DFT results

r2SCAN ΔSCF on r2SCAN+rVV10 geometries run on clean m-HfO2(-111), surface O atom (bonded to 2 Hf, and to Si of the adsorbate; 0.1 Å above the adsorbate-free surface's top heavy atom) beside reacted SiH3Cl (split into SiH3 (on O) and Cl (on Hf)), surface concentration Γ = 0.76 nm⁻² (remark: its lab check passed, but had no case like this; other products may be lower) finished: core-level O 1s binding energy (from the vacuum level of the adsorbate-free surface, calibrated to one measured line) = 536.51 eV, core-level O 1s binding-energy shift (relative to the substrate's own line) = 1.02 eV, initial-state part of the O 1s shift (relative to the substrate's own line) = 0.27 eV, final-state (screening) part of the O 1s shift (relative to the substrate's own line) = 0.75 eV
r2SCAN ΔSCF on r2SCAN+rVV10 geometries run on (101) surface of α-cristobalite SiO2 with OCH3 at a coverage of 4.9 nm⁻², surface O atom (bonded to H and Si; donating an H bond to S; 1.3 Å below the adsorbate-free surface's top heavy atom) beside reacted EtSH (split into C3H8S (with CH3 from the slab, with no bond to the surface) and H (on O)), surface concentration Γ = 0.61 nm⁻² (remark: its lab check passed, but had no case like this; other products may be lower) finished: core-level O 1s binding energy (from the vacuum level of the adsorbate-free surface, calibrated to one measured line) = 536.53 eV, core-level O 1s binding-energy shift (relative to the substrate's own line) = -0.32 eV, initial-state part of the O 1s shift (relative to the substrate's own line) = -0.41 eV, final-state (screening) part of the O 1s shift (relative to the substrate's own line) = 0.09 eV